Simulation summary

tetragonal SrFeIrAs2 (I-4m2, no. 119) by r²SCAN + SOC -> orbital contribution to the Fe magnetic moment with spins oriented along the c axis 0.003 Bohr magnetons, Fe orbital moment for magnetization along [110] 0.091 Bohr magnetons
orthorhombic Cs4Au2BiAs (Amm2, no. 38) by r²SCAN+rVV10 -> principal component of the electric field gradient at the gold site -49.0 ×10²¹ V/m², gold electric field gradient (EFG) asymmetry parameter 0.10, magnitude of C_Q(Au) 648 MHz, highest zero-field quadrupole resonance frequency of the Au nuclei 324 MHz
orthorhombic Sc3S (Cmcm, no. 63) by DFT-r2SCAN -> Néel temperature T_N 46 K, paramagnetic Curie–Weiss temperature 42 K, speed of the fastest magnons 14 km s⁻¹
Os on F-terminated diamond(001) by DFT-r2SCAN -> γ_int -0.47 J/m^2
monoclinic GaRuO4 (P2_1/c, no. 14) by r²SCAN + SOC -> Ru orbital moment for magnetization along the b axis -0.011 Bohr magnetons, m_L(Ru) with the spin axis along [−0.85 0 1] -0.010 Bohr magnetons
trigonal La2O2Se (P-3m1, no. 164), N substituting for O (N_O), in the growth that favours it most by r²SCAN with HSE06 band edges -> defect formation energy at the valence band maximum (q = 0) 1.32 eV
monoclinic BiGaIr2S6 (P2_1/m, no. 11), Mn substituting for Ir (Mn_Ir), site 2e at 0.25 0.25 0.75 by r²SCAN with HSE06 band edges (remark: further charges may be stable) -> acceptor ionization energy (-/0) 0.61 eV, (-/0) acceptor level below the conduction band 1.03 eV
BiCdS2Cl (Pnma) by DFT-r2SCAN -> electron polaron mass 0.64 m0
BaCa2IrO5 (Immm) by DFT-r2SCAN (remark: metallic, and in good metals electrons carry most of the heat) -> compressional wave velocity 6.01 km s⁻¹, shear sound velocity 3.35 km s⁻¹, average elastic wave velocity v_m 3.73 km s⁻¹, T_D 462 K, κ_min 1.2 W m⁻¹ K⁻¹
tetragonal FeIrPd (P4/nmm, no. 129), 193Ir Mössbauer spectroscopy by DFT-r2SCAN -> Ir quadrupole splitting 0.51 mm/s, principal component of the electric field gradient at the iridium site 3.09 ×10²¹ V/m², iridium electric field gradient (EFG) asymmetry parameter 0.64
Ti3Te (Pm-3m) by DFT-r2SCAN (remark: The state that began with all its spins parallel has lost its moments, and lies 4.4 meV per spin above this order in r2SCAN, which is far less than parallel spins do in the model. So its spins don't follow the model, and none of these values can be relied on) -> paramagnetic Curie–Weiss temperature -53 K
Pnma YScO3(100) on Fm-3m PbSe(110) by r²SCAN+rVV10 with HSE06 band edges (remark: this method missed its lab check) -> conduction-band offset (YScO3 minus PbSe) 3.39 eV
TiAu4In (Pmmm) by DFT-r2SCAN -> T_C 64 K, T_ord (mean field) 143 K, magnon energy bandwidth 198 meV
monoclinic Sr3RuO6 (P2_1/c, no. 14) by DFT-r2SCAN -> modulus of elasticity 118 GPa
Bi2O2Te(101)/rhombohedral InSe(0001) by r²SCAN+rVV10 with HSE06 band edges -> conduction-band offset (Bi2O2Te minus InSe) 0.07 eV
TiNiPt2 (P4/mmm) by DFT-r2SCAN -> principal component of the electric field gradient at the platinum site 11.6 ×10²¹ V/m², platinum electric field gradient (EFG) asymmetry parameter 0.79